First-principles data

With r²SCAN, we obtain for Sc at the (10$\bar{1}$1)[1$\bar{2}$10] symmetric tilt grain boundary of hcp Ru (area per solute atom of 0.66 nm²) (remark: not checked against measurements) a surface segregation energy from a substitutional site in bulk Ru, solute left at its as-cleaved site (negative if bound) of -1.37 eV.